First-principles data

Q: What does PW91 give for CaZn2Cu3 (space group Cmmm) (uniaxial strain ε = +1.5% along [100])?
A: The energy difference ΔE with respect to the unstrained lattice is 1.124 meV per atom and the σ_uniaxial (tensile > 0) is 1.302 GPa.

Q: What does PET-MAD-S 1.6 (machine-learned potential) give for Ta2Al3C4 (space group P63/mmc) (uniaxial strain ε = +1% along [1-100])?
A: The energy difference ΔE with respect to the unstrained lattice is 1.213 meV per atom and the σ_uniaxial (tensile > 0) is 3.527 GPa.

Task: estimate the rigid-ion Morse (force field) result for MgZn7O8 (space group Cm) (uniaxial strain ε = +3% along [100]).
Answer: energy difference ΔE with respect to the unstrained lattice 3.290 meV per atom and σ_uniaxial (tensile > 0) 3.176 GPa

Q: What does MACE-MPA-0 (machine-learned potential) give for GaSb-I (+3% strain along [110], no Poisson relaxation)?
A: The energy difference ΔE with respect to the unstrained lattice is 7.178 meV per atom and the σ_uniaxial (tensile > 0) is 2.504 GPa.